Calculated properties

## reaction Rh(EtCp)(cod)* → Rh(cyclo[CCH2CH2CHCHCH2CH2CH])(EtCp)* + H* on Rh(211) precovered with 7.9 O per nm², 1.78 nm² cell, cod: 1,5-cyclooctadiene
harmonic transition-state theory on r2SCAN+rVV10//rev-vdW-DF2 results
remark: the same calculation in rev-vdW-DF2 missed its lab check on clean surfaces' barriers; the layer rearranges into a higher form than its reference, and a lower one may exist; the slab's lower magnetic state isn't used; may be too fast, as any rise to the separated fragments isn't counted
log10 of the forward rate constant in s⁻¹ (200 °C): 8.3
log10 of the forward rate constant in s⁻¹ (300 °C): 9.0
log10 of the forward rate constant in s⁻¹ (400 °C): 9.5
log10 of the reaction probability per collision from the gas (300 °C, if the layer doesn't block it): 0.0

## dissociation of adsorbed CH2C(CH2)NCH into adsorbed CH2C(CH2)N and CH on Ni/Si-terminated NiSi(010) (lattice parameters b < a < c)
harmonic transition-state theory on r2SCAN+rVV10//rev-vdW-DF2 results
remark: the same calculation in rev-vdW-DF2 missed its lab check on barriers; the saddle has no imaginary mode on a rigid slab
log10 of the forward rate constant in s⁻¹ (200 °C): 1.8
log10 of the forward rate constant in s⁻¹ (300 °C): 3.8
log10 of the forward rate constant in s⁻¹ (400 °C): 5.2
log10 of the backward rate constant in s⁻¹ (300 °C, per site at unit coverages): -2.8

## the reaction MoO(C6H6)* → MoO* + C6H6* on Mo(321)
harmonic transition-state theory on r2SCAN+rVV10//rev-vdW-DF2 results
remark: the same calculation in rev-vdW-DF2 missed its lab check on barriers; an adsorbate's ring lies on the surface, and has nearly left its metal; no saddle was found on the path
log10 of the forward rate constant in s⁻¹ (200 °C): 8.7
log10 of the forward rate constant in s⁻¹ (300 °C): 9.7
log10 of the forward rate constant in s⁻¹ (400 °C): 10.3

## dissociation of adsorbed Co(CH3NC(CH3)NCH2) into adsorbed Co and adsorbed CH3NC(CH3)NCH2 on Co/Si-terminated CoSi2(110)
harmonic transition-state theory on r2SCAN+rVV10//rev-vdW-DF2 results
remark: the same calculation in rev-vdW-DF2 missed its lab check on barriers; an earlier saddle may be higher
log10 of the forward rate constant in s⁻¹ (200 °C): 10.6
log10 of the forward rate constant in s⁻¹ (300 °C): 11.0
log10 of the forward rate constant in s⁻¹ (400 °C): 11.4
log10 of the backward rate constant in s⁻¹ (300 °C, per site at unit coverages): 4.5